Q: What does DFT-r2SCAN give for NiAg2O2 in C2/m?
A: The density is 8.53 g/cm³.

Q: What does DFT-r2SCAN give for CdHgO2 in R-3m?
A: The density is 8.72 g/cm³.

Task: estimate the r²SCAN+U result for Co-1212 (CoCu2YSr2O7).
Answer: density 5.59 g/cm³

Q: What does DFT-r2SCAN give for AlTi4Se8 in F-43m?
A: The density is 4.89 g/cm³.

Task: estimate the DFT-r2SCAN result for BaCu2As4 in Fddd.
Answer: density 6.01 g/cm³

Task: estimate the DFT-r2SCAN result for IrMn3Hf4 in Pmmm.
Answer: density 12.7 g/cm³

Q: What does DFT-r2SCAN give for AlZn3La2 in Fmmm?
A: The density is 5.86 g/cm³.

Task: estimate the DFT-r2SCAN result for Rh4Co in R-3m.
Answer: density 11.8 g/cm³